Simulation summary

Q: What does optPBE-vdW give for Ag3Cu3Pt (Cmcm) (+1% biaxial strain in the (100) plane)?
A: The volume is 15 Å³ per atom.

Task: estimate the DFT-r2SCAN result for Y3Pd4As4 (Immm, orthorhombic).
Answer: volume 19 Å³ per atom

Q: What does DFT-r2SCAN give for Ta2MoSi2C5 (P3m1, trigonal) (P3m1 configuration, 43% heteroatomic pairs)?
A: The volume is 12 Å³ per atom.

Task: estimate the PET-MAD-S 1.6 (machine-learned potential) result for Hf4TeSe3 (Cc) (Cc order with 38% unlike pairs).
Answer: volume 20 Å³ per atom

Q: What does DFT-r2SCAN give for BeHg2Te2Se (Cm, monoclinic)?
A: The volume is 29 Å³ per atom.

Task: estimate the DFT-HSE06 result for ordered Mg0.25Zn0.5Hg0.25Se (I-4, tetragonal).
Answer: volume 25 Å³ per atom

Q: What does DFT-HSE06 give for SrMg2Pd (Cmcm, orthorhombic)?
A: The volume is 26 Å³ per atom.

Q: What does SevenNet-0 (machine-learned potential) give for ordered Mg0.25Hg0.75S (R3m, rhombohedral)?
A: The volume is 26 Å³ per atom.